Simulation summary

baddeleyite-type HfO<sub>2</sub>, Lu<sub>Hf</sub>–W<sub>Hf</sub> complex, charge 0, spin 1/2, about C1 symmetry, nucleus: O with 1 W at 1.92 Å, 1 Hf at 2.10 Å and 1 Lu at 2.32 Å, 1.92 Å from the atom with the most spin
functional: PBEsol on HSE06 geometries
¹⁷O A<sub>iso</sub>: 1.92 MHz
anisotropic ¹⁷O hyperfine coupling constant b (A∥ = a + 2b): -6.65 MHz
quadrupolar coupling constant χ of oxygen-17: -2.54 MHz
integrated spin magnetization in the atom's Voronoi volume: 0.045 electrons

α-Al<sub>2</sub>O<sub>3</sub> (space group #167), Ga<sub>Al</sub>–La<sub>Al</sub> complex, charge -1, spin 1/2, about C1 symmetry, nucleus: O with 3 Al at 1.82 to 1.94 Å, 1 Ga at 2.13 Å and 1 La at 2.80 Å, 2.13 Å from the atom with the most spin
functional: DD-PBE0 on HSE06 geometries
remark: this charge is never the stable one
¹⁷O A<sub>iso</sub>: -185 MHz
anisotropic ¹⁷O hyperfine coupling constant b (A∥ = a + 2b): -17.7 MHz
quadrupolar coupling constant χ of oxygen-17: 2.46 MHz
integrated spin magnetization in the atom's Voronoi volume: 0.123 electrons

monoclinic ZrO2 (space group P21/c), C on O's site next to Si on Zr's site, charge +3, spin 1/2, on the O site with 3 Zr at a mean 2.09 Å, about C1 symmetry, nucleus: O with 1 Si at 1.74 Å and 3 Zr at 2.21 to 2.46 Å, 2.63 Å from the atom with the most spin
functional: HSE06
¹⁷O A<sub>iso</sub>: -8.52 MHz
anisotropic ¹⁷O hyperfine coupling constant b (A∥ = a + 2b): -2.84 MHz
quadrupolar coupling constant χ of oxygen-17: -2.65 MHz
η<sub>Q</sub>: 0.02
integrated spin magnetization in the atom's Voronoi volume: 0.017 electrons
net s-electron spin within the atom's projector augmented-wave sphere: 0.001 electrons

ordered Hf<sub>0.5</sub>Zr<sub>0.5</sub>O<sub>2</sub> (space group #7), Mn<sub>Hf</sub>, polar orthorhombic phase, Hf and Zr in alternate (001) planes, charge -1, spin 2, about C1 symmetry, nucleus: O with 2 Zr at 1.97 to 2.09 Å and 1 Mn at 2.12 Å, 2.12 Å from the atom with the most spin
functional: PBEsol on HSE06 geometries
¹⁷O A<sub>iso</sub>: -13.3 MHz
anisotropic ¹⁷O hyperfine coupling constant b (A∥ = a + 2b): -2.70 MHz
quadrupolar coupling constant χ of oxygen-17: 1.21 MHz
integrated spin magnetization in the atom's Voronoi volume: 0.095 electrons

rutile GeO<sub>2</sub> (space group #136), Al<sub>Ge</sub>–Al<sub>Ge</sub> complex, charge 0, spin 1, about Cs symmetry, nucleus: O with 2 Ge at 1.88 Å and 1 Al at 1.89 Å, 2.65 Å from the atom with the most spin, mean of 2 alike
functional: HSE06
¹⁷O A<sub>iso</sub>: -4.12 MHz
anisotropic ¹⁷O hyperfine coupling constant b (A∥ = a + 2b): -3.37 MHz
quadrupolar coupling constant χ of oxygen-17: 6.69 MHz
η<sub>Q</sub>: 0.28
integrated spin magnetization in the atom's Voronoi volume: 0.048 electrons
net s-electron spin within the atom's projector augmented-wave sphere: 0.001 electrons

HfSiO4 (space group I41/amd), Ge on Hf's site, charge +1, spin 1/2, about C1 symmetry, nucleus: O with 1 Si at 1.64 Å and 2 Hf at 2.15 to 2.24 Å, 2.53 Å from the atom with the most spin
functional: PBEsol on HSE06 geometries
¹⁷O A<sub>iso</sub>: -11.9 MHz
anisotropic ¹⁷O hyperfine coupling constant b (A∥ = a + 2b): -21.1 MHz
quadrupolar coupling constant χ of oxygen-17: 1.90 MHz
integrated spin magnetization in the atom's Voronoi volume: 0.133 electrons

alpha-quartz SiO2 (space group P3221), S on O's site next to interstitial O, charge -1, spin 1/2, about C1 symmetry, nucleus: O with 2 Si at 1.57 to 1.71 Å, 2.72 Å from the atom with the most spin
functional: DD-PBE0 on HSE06 geometries
remark: this charge is never the stable one
¹⁷O A<sub>iso</sub>: -0.64 MHz
anisotropic ¹⁷O hyperfine coupling constant b (A∥ = a + 2b): -2.26 MHz
quadrupolar coupling constant χ of oxygen-17: -5.45 MHz
integrated spin magnetization in the atom's Voronoi volume: 0.014 electrons